Simulation summary

Sc₃TiPd₄Sb₄ (P-43m) by r2SCAN meta-GGA (remark: the magnetic order is undecided) -> net magnetic moment μ 0.08 μB/atom
Zr₂Zn₂Sn (P-62m) by PET-MAD, harmonic, on a structure that the potential relaxed and DFT didn't -> minimum optical mode frequency at Γ from a machine-learning force field (MLFF, imaginary modes negative) 40 1/cm, highest zone-centre mode wavenumber from an ML force field neglecting LO/TO splitting 282 1/cm, MLIP-predicted frequency of the softest cell-doubling mode (negative for an unstable mode) 12 1/cm, frequency of the most unstable phonon mode with a machine-learned interatomic potential (negative, or 0 if all modes are stable) 0 1/cm, highest phonon frequency from a machine-learned interatomic potential 282 1/cm, average phonon frequency from a machine-learning interatomic potential 144 1/cm
AgRuTaO₅ (P3) by r2SCAN meta-GGA -> ΔHf -1.76 eV/atom
Cu₃ZnFe₈O₁₆ (P-4m2) by r²SCAN+U -> bulk modulus B0 177 GPa
Nb₃Rh₂As₂ (P-3) by r²SCAN+rVV10 -> computed energy gap 0.00 eV
Y₄Zr₃O₁₂ (P-1) by diffusion Monte Carlo on cohesion (with LDA's fixed nodes, against r²SCAN) -> ΔE_coh (DMC − DFT) 0.11 eV/atom
Hf₃Fe₂Rh₃Sn₃ (Imm2) by r2SCAN meta-GGA -> G 67 GPa, modulus of elasticity 176 GPa
NiTi₂Te₅ (C2/m) by r²SCAN+rVV10 -> maximum local magnetic moment 0.58 μB, volume magnetization μ0M 0.00 T, magnitude of the spin polarization at the Fermi level 0.00 %, energy by which FM order is favored over the best competing order -9 meV per magnetic atom
Fr₂KInCl₆ (Fm-3m) by HSEsol -> net magnetic moment μ 0.00 μB/atom
Ge₃WN₆ (P3m1) by r2SCAN meta-GGA -> E_hull (compound itself excluded from the hull) -4 meV atom⁻¹
In₃SnGeBiAs₂ (R3m) by r2SCAN meta-GGA -> ρ_calc 6.00 g/cm3, E_hull (compound itself excluded from the hull) 57 meV atom⁻¹, energy of cohesion 2.95 eV/atom, N(EF) 0.08 per eV per atom
HfSbSiSe6 (P-1) by r²SCAN+rVV10 -> ΔHf -0.69 eV/atom
LiNbFeGa (F-43m) by r2SCAN meta-GGA -> cell volume per atom 13.3 Å3/atom
Ti₄MnGaAl₂ (P4/mmm), double counting: fixed, bands: r2scan, kelvin: 600 by r²SCAN+DMFT at 600 K with a fixed double counting, paramagnetic -> DMFT bandgap Eg in the PM phase 0.0 eV, maximum single-axis long-lived local moment of the paramagnetic phase from DMFT 1.19 μB, maximum instantaneous local moment along a single axis (DMFT) 2.23 μB
Rb₅Li₅CdMn₄Se₁₀ (Cm) by r²SCAN+rVV10 -> stabilisation energy of spiral magnetic order with respect to the lowest-energy collinear order 10.6 meV per magnetic atom, twist rate of the spin spiral 289 ° per nm, pitch length of the magnetic spiral 12 Å, departure from collinearity between the closest mutually rotated neighbouring moments in the spiral 61 degrees
Al₂Hf₃N₅ (C2/m) by r2SCAN meta-GGA -> net magnetic moment μ 0.00 μB/atom
BiIn₃Te₆ (P2₁/m) by r²SCAN+rVV10 -> cell volume per atom 36.6 Å3/atom
ZrMo2O6 (Pnnm) by r2SCAN meta-GGA -> ΔHf -2.56 eV/atom
Fe₆In₇AlO₂₁ (P6₃/m) by r²SCAN+U -> maximum local magnetic moment 3.89 μB, volume magnetization μ0M 0.00 T, energy by which FM order is favored over the best competing order -167 meV per magnetic atom
ZnFeO₂ (Pna2₁) by r²SCAN+U -> ΔHf -1.53 eV/atom
La₄Cu₄O₉ (Pmm2) by r²SCAN+U -> computed minimum direct band gap 1.20 eV
Pt₂Cr₃Te₄ (P3m1) by r2SCAN meta-GGA -> bulk modulus B0 37 GPa
LiMnSBr (Pmn2₁), bands: r2scan, kelvin: 600 by r²SCAN+DMFT on the frontier bands at 600 K -> instantaneous on-site magnetic moment along a single axis from dynamical mean-field theory applied to the frontier bands 4.97 μB
MnPd₈ (I4/mmm) by r2SCAN meta-GGA -> net magnetic moment μ 0.75 μB/atom